DFT results

crystal & symmetry & system & method & remark & result & experimental value \\
\hline
ordered InP$_{0.5}$Sb$_{0.5}$ & C222 & - & LDA+SOC & - & D(E) averaged from about 0.2 eV below to about 0.2 eV above E$_F$ 0.440 states/eV per atom; average Fermi velocity 8.497 10⁵ m/s & - \\
HfMo2Cr & P2/m & - & GGA-PBEsol & - & D(E) averaged from about 0.2 eV below to about 0.2 eV above E$_F$ 0.847 states/eV per atom; average Fermi velocity 4.428 10⁵ m/s & - \\
ScRu & Pm-3m & on the lattice of ScPt & r²SCAN & - & D(E) averaged from about 0.2 eV below to about 0.2 eV above E$_F$ 0.933 states/eV per atom; average Fermi velocity 5.131 10⁵ m/s; Hill shear modulus 44.57 GPa; polycrystalline Young's modulus (Hill) 117.4 GPa; elastic stiffness constant C$_{11}$ 202.7 GPa; elastic stiffness constant C$_{12}$ 59.24 GPa & unstrained ScRu (B2, Pm-3m): Young's modulus 155 GPa \\
Fe & Fm-3m & - & WC & doubtful & D(E) averaged from about 0.2 eV below to about 0.2 eV above E$_F$ 1.606 states/eV per atom; average Fermi velocity 3.781 10⁵ m/s & - \\